DFT results

Crystal; Space group; System; Method; Remark; E_form [eV/atom]
MgZnSSe; R3m; -; r2SCAN+SOC; -; -1.21
Fe4Se5; Cmcm; -; DFT-HSE06; "not the ground state; doubtful: it includes the strain energy of another functional's geometry"; -0.02
Nb₄W₃Mo₂; P3̄m1, trigonal; -; MACE-MPA-0 (machine-learned potential); -; -0.09
Ti₂AlC; R3m, rhombohedral; -; SevenNet-l3i5 (machine-learned potential); -; -0.74
CdGePSb; Pc; P1 order with 50% unlike pairs; DFT-PBEsol; -; 0.05
Cu₃In₂Ge; Amm2, orthorhombic; -; DFT-r2SCAN; -; 0.19
Cd₂Be₃S₃Se₂; Imm2, orthorhombic; -; PET-OMAD-S (machine-learned potential); -; -0.76
Ta4Co3Ni; Amm2; -; PET-OMat-S (machine-learned potential); -; -0.19
Mo2SnS6; P-3m1; -; rev-vdW-DF2; -; -0.59
CrB3; R-3m; -; DFT (LDA); doubtful: it includes the strain energy of another functional's geometry; -0.35
LaGaH₄F₂; I4/mmm, tetragonal; -; DFT-HSE06; doubtful: it includes the strain energy of another functional's geometry; -1.21
Bi2InGaC2O2; P3m1; -; WC; doubtful: it includes the strain energy of another functional's geometry; 0.08
C₂H₆IN; Pbca, orthorhombic; -; r2SCAN+D3(BJ)-ATM; -; -0.08
Fe₂Mn; Cmcm, orthorhombic; -; DFT-r2SCAN; -; 0.65
WMoCr2C2; Pm; -; RPA@r2SCAN; -; -0.10
Cs₂CrF₄; I4/mmm, tetragonal; -; DFT-PBEsol; not the ground state; -2.50
ScNiC2; Amm2; -; DFT-HSE06; doubtful: it includes the strain energy of another functional's geometry; -0.39
BaZnGa₂; Cmcm, orthorhombic; -; PET-OMAD-S (machine-learned potential); -; -0.36
Sc₂AlSi₂; Immm, orthorhombic; -; DFT-r2SCAN; -; -0.74
TaPt₆Sn; P4/mmm, tetragonal; -; DFT-HSE06; -; -0.69
BaSrSTe; R3m, rhombohedral; -; DFT-PBEsol; -; -1.94
CoNi2Cu3Al6; Pm; -; DFT-HSE06; doubtful: it includes the strain energy of another functional's geometry; -0.45
MgZnLa2Al2; Immm; -; DFT-HSE06; -; -0.34
Hg₂Zn₃SSe₄; R3m, rhombohedral; -; DFT-r2SCAN; -; -0.58